Calculated properties

compound & space group & system & theory & remark & result \\
\hline
As$_{4}$Cd$_{2}$PbSn & I$\bar{4}$2m, No. 121 & - & HISS & - & density of states within about 0.2 eV of the Fermi energy 0.016 states/eV per atom \\
Mn$_{3}$Pt$_{2}$ & P4/mmm, No. 123 & uniaxially strained by -2% along [100] & AM05 & not the ground state; doubtful & density of states within about 0.2 eV of the Fermi energy 0.920 states/eV per atom; spin polarization near the Fermi level 11.00 %; maximum atom-resolved spin moment 3.583 μ_B \\
CoTi$_{5}$ & P4/mmm, No. 123 & - & DFT (r2SCAN) & - & density of states within about 0.2 eV of the Fermi energy 1.121 states/eV per atom; spin polarization near the Fermi level 0.82 %; maximum atom-resolved spin moment 1.211 μ_B \\
GeSiC & P3m1 & at 6 GPa & hybrid DFT (HSE06) & - & density of states within about 0.2 eV of the Fermi energy 0.148 states/eV per atom \\